Computed values

CuAuO2 [R-3m, no. 166] was studied in PBEsol, where its average DOS within approximately ±0.2 eV of the Fermi level equals 0.499 states/eV per atom and its mean magnitude of the group velocity on the Fermi surface equals 3.247 10⁵ m/s.
Within rev-vdW-DF2, Ge2InGaTe5 [P3m1] is found to have a cell length a of 4.196 Å, a lattice parameter c of 16.71 Å, a ρ of 6.309 g/cm³, a mean distance to the closest neighbouring atom of 2.888 Å, a shortest Ga–X distance (X in the first shell) of 2.763 Å and a distance from gallium to the furthest atom in its first coordination sphere of 2.763 Å.
Within PBE, ZnHfP2 [R3m] (at 1 GPa) is found to have an atomic volume of 23 A^3/atom.
Within LDA, Cd3Al2O6 [R3m, no. 160] is found to have an E_f of -2.2 eV per atom.